crystal & case & theory & result \\
\hline
gaseous TaF4(SMe)⁻ & doublet, anion of: tetrafluoro(methanethiolato)tantalum & ωB97X-D3(BJ) & maximum Hirshfeld spin population on a single F atom 0.06; Hirshfeld spin population on the methanethiolato ligand 0.12 \\
gaseous WF4(NH2)⁻ & triplet, anion of: amidotetrafluorotungsten & ωB97X-D3(BJ) & maximum Hirshfeld spin population on a single F atom 0.10; Hirshfeld spin population on the NH2 ligand 0.05 \\
gaseous RuF3(OH)⁺ & doublet, cation of: trifluoro(hydroxo)ruthenium & ωB97X-D3(BJ) & maximum Hirshfeld spin population on a single F atom 0.10; Hirshfeld spin population on the hydroxo ligand 0.02 \\
gaseous C2F3Br⁻ & doublet, anion of: bromotrifluoroethylene & ωB97X-D3(BJ) & maximum Hirshfeld spin population on a single F atom 0.06; minimum stockholder (Hirshfeld) spin population at an individual C atom 0.02; maximum Hirshfeld spin population on a single C atom 0.49; spin population (Hirshfeld) of the bromine atom 0.42 \\
gaseous C2F5COF⁺ & doublet, cation of: pentafluoropropionyl fluoride & ωB97X-D3(BJ) & maximum Hirshfeld spin population on a single F atom 0.08; minimum stockholder (Hirshfeld) spin population at an individual C atom 0.05; maximum Hirshfeld spin population on a single C atom 0.18; spin population (Hirshfeld) of the oxygen atom 0.34 \\
gaseous c-C3F6O⁻ & doublet, rearranged, anion of: hexafluoropropylene oxide & ωB97X-D3(BJ) & maximum Hirshfeld spin population on a single F atom 0.12; minimum stockholder (Hirshfeld) spin population at an individual C atom 0.04; maximum Hirshfeld spin population on a single C atom 0.65; spin population (Hirshfeld) of the oxygen atom 0.03 \\
gaseous SiF3(O2CH)⁺ & doublet, cation of: trifluoro(formato)silane & ωB97X-D3(BJ) & maximum Hirshfeld spin population on a single F atom 0.01; Hirshfeld spin population on the formato ligand 0.98 \\
gaseous C6HF5⁻ & doublet, anion of: pentafluorobenzene & ωB97X-D3(BJ) & maximum Hirshfeld spin population on a single F atom 0.10; lowest Hirshfeld spin population on one C atom that bears no H 0.03; highest Hirshfeld spin population on one C atom that bears no H 0.37; Hirshfeld spin population of the CH fragment 0.17 \\